Simulation summary

Formula & Case & Functional & Remark & ETS relative to the gas-phase reactant [eV] \\
\hline
SiH2I2* → SiHI2* + H* on Cl-precovered, Si-terminated TaSi2(10-12) (9.2 Cl/nm²) & in-plane cell area 1.53 nm² & rev-vdW-DF2 & this method missed its lab check on clean surfaces' barriers; the layer has a lower arrangement that the search missed; the surface itself rearranges; counts from the reactant's rearranged layer; the top may be too high, as its layer is in a higher form than the reactant's; may include a further rebuilding of the surface; the layer is metastable & 1.61 \\
Al(CH3CH(CH2)CH3)2(Me-amd)* → Al(CH3CH(CH2)CH3)(Me-amd)* + CH3CH(CH2)CH3* on the Al/Ru-terminated RuAl(110) surface & Me-amd: N,N'-dimethylacetamidinate & RPBE//rev-vdW-DF2 & - & 0.84 \\